Calculated properties

With HSE06@PBE, we obtain for zinc-blende aluminum arsenide (ε = +1.6% along [001], all other strain components zero) a theoretical smallest valence-to-conduction band gap at the same k-point of 2.604 eV. As measured, unstrained AlAs (F-43m) has a smallest direct gap of 3.1 eV (300 K, at Gamma).
With GW (G₀W₀@PBE), we obtain for lithium arsenide (space group #194) a theoretical smallest valence-to-conduction band gap at the same k-point of 2.633 eV.